MEAM (force field) predicts that L12 FePt3 in Pm-3m (+1.6% biaxial strain in the (001) plane) (remark: not the ground state) has a ΔE vs. the undeformed cell of 4.673 meV/atom and a mean in-plane stress σ∥ (positive = tensile) of 3.126 GPa.

LDA gives Ag₂CdGeTe₂Se₂ in C2 (+1.5% biaxial strain in the (100) plane) a ΔE vs. the undeformed cell of 1.453 meV/atom and a mean in-plane stress σ∥ (positive = tensile) of 0.545 GPa.

MS2 predicts that Ge₂Si in P3̄m1 (+1.5% biaxial strain in the (0001) plane) has a ΔE vs. the undeformed cell of 5.794 meV/atom and a mean in-plane stress σ∥ (positive = tensile) of 2.866 GPa.

r²SCAN gives Ga₃AlPAs₃ in Amm2 (+0.75% biaxial strain in the (001) plane) a ΔE vs. the undeformed cell of 0.988 meV/atom and a mean in-plane stress σ∥ (positive = tensile) of 0.944 GPa.

r²SCAN+D3(BJ) gives AlBPSb in P3m1 (-1% biaxial strain in the (0001) plane) a ΔE vs. the undeformed cell of 3.089 meV/atom and a mean in-plane stress σ∥ (positive = tensile) of -2.433 GPa.

SevenNet-0 (machine-learned potential) gives Co₂Ni₃Ag in P4/mmm (-1.5% biaxial strain in the (001) plane) a ΔE vs. the undeformed cell of 3.211 meV/atom and a mean in-plane stress σ∥ (positive = tensile) of -2.966 GPa.

r²SCAN predicts that B19 MoIr (-2% uniaxial strain along [001]) (remark: doubtful) has a ΔE vs. the undeformed cell of 9.723 meV/atom.

BLYP+D3(BJ) gives ZnCdSSe in Cm (+0.5% biaxial strain in the (001) plane) a ΔE vs. the undeformed cell of 0.271 meV/atom and a mean in-plane stress σ∥ (positive = tensile) of 0.330 GPa.

PET-OMat-S (machine-learned potential) predicts that Zn₃S₂Te in I4̄m2 (-1% uniaxial strain along [001]) has a ΔE vs. the undeformed cell of 0.321 meV/atom and a uniaxial stress (tension positive) of -0.422 GPa.

PET-MAD-S 1.6 (machine-learned potential) gives LiHg2BSe4 in I-4 (+3% biaxial strain in the (001) plane) a ΔE vs. the undeformed cell of 8.590 meV/atom and a mean in-plane stress σ∥ (positive = tensile) of 1.890 GPa.

r²SCAN gives kesterite Cu₂ZnGeTe₄ (+2% uniaxial strain along [100]) a ΔE vs. the undeformed cell of 1.640 meV/atom and a uniaxial stress (tension positive) of 0.979 GPa.

r²SCAN gives HfTi₂SiC₄ in P3m1 (+1.6% biaxial strain in the (0001) plane) a ΔE vs. the undeformed cell of 5.260 meV/atom and a mean in-plane stress σ∥ (positive = tensile) of 3.960 GPa.

PBEsol predicts that BeZnSeTe in R3m (+4.5% uniaxial strain along [1-100]) has a ΔE vs. the undeformed cell of 11.84 meV/atom and a uniaxial stress (tension positive) of 3.963 GPa.

PET-OMAD-S+D3(BJ) (machine-learned potential) gives HfZrTiS₆ in Cm (-2.4% uniaxial strain along [010]) a ΔE vs. the undeformed cell of 4.588 meV/atom and a uniaxial stress (tension positive) of -3.208 GPa.

PET-OMAD-S+D3(BJ) (machine-learned potential) gives Cs2SeI4 in I4/mmm (+3% biaxial strain in the (001) plane) a ΔE vs. the undeformed cell of 4.136 meV/atom and a mean in-plane stress σ∥ (positive = tensile) of 0.443 GPa.

PBEsol gives RbKCaH4 in I4mm (+3.6% shear strain between [001] and [100]) a ΔE vs. the undeformed cell of 0.929 meV/atom and a σ_shear of 0.418 GPa.